Calculated properties

Within DFT-r2SCAN, SrTiSb (I4/mmm) is found to have a volume of 28 Å³/atom.
MgSc2Pd3 (P4/mmm) was studied in DFT-HSE06, where its bulk modulus equals 105 GPa.
Ti3MoGe2 (P-3m1) was studied in revTPSS, where its density of states within about 0.2 eV of the Fermi level equals 0.729 states/eV per atom.
Within r2SCAN+D3(BJ)-ATM, WMoSiN (Pmm2) is found to have a density of states within about 0.2 eV of the Fermi level of 0.375 states/eV per atom, a mean Fermi velocity of 3.984 10⁵ m/s, a Drude plasma energy (mean over directions) of 4.065 eV and a resistivity times mean free path, ρλ (mean over directions) of 15.49 10⁻¹⁶ Ω m².